* Cu: TPSS mean density of states in a window of roughly ±0.2 eV centred on E_F 0.294 states/eV per atom, Fermi velocity averaged over the Fermi surface 11.09 10⁵ m/s, direction-averaged Drude plasma frequency 9.131 eV, ρ × λ (directional average) 6.583 10⁻¹⁶ Ω m²; vs lab value: plasma energy = 9.04 eV (unscreened Drude value)
* NbVS4 in P-6m2: PBE mean density of states in a window of roughly ±0.2 eV centred on E_F 0.621 states/eV per atom, spin polarization near the Fermi level -18.43 %, max. atomic spin moment m_s 0.774 μ_B
* ordered Sr0.5Ca0.5RuO3 in No. 121, -0.8% biaxial strain in the (001) plane: r2SCAN (remark: doubtful: the average over energy may be far from the value at the Fermi level itself, and can even change the other way) mean density of states in a window of roughly ±0.2 eV centred on E_F 0.266 states/eV per atom
* CuInO2 in R3m, -0.75% uniaxial strain along [11-20]: PBE mean density of states in a window of roughly ±0.2 eV centred on E_F 0.391 states/eV per atom, Fermi velocity averaged over the Fermi surface 1.759 10⁵ m/s, total energy per atom referenced to zero strain -0.095 meV/atom, σ (uniaxial, tension positive) -0.030 GPa